Calculated properties

When Ti-site Co in rutile titanium dioxide [P42/mnm, no. 136] (charge -2, spin 3/2, about D2h symmetry) is calculated with HSE06 hybrid DFT, the spin population summed over all Co atoms is 2.72 electrons, the spin population summed over all O atoms is 0.20 electrons and the spin population summed over all Ti atoms is 0.08 electrons.
We ran HSE06 hybrid DFT on Si-site Co in sinoite (disilicon dinitride oxide) (spin-2 center in the -1 charge state, symmetry close to C1) and found that its spin population summed over all Co atoms is 3.08 electrons, its spin population summed over all N atoms is 0.63 electrons, its spin population summed over all O atoms is 0.20 electrons and its spin population summed over all Si atoms is 0.09 electrons.
When Co on La's site in hexagonal La2O3 [P-3m1] (charge +3, spin 5/2, about Cs symmetry) is calculated with PBEsol on HSE06 geometries (remark: a lower, rearranged state exists; not a gapped ground state in this method), the spin population summed over all Co atoms is 2.92 electrons, the spin population summed over all La atoms is 0.07 electrons and the spin population summed over all O atoms is 2.00 electrons.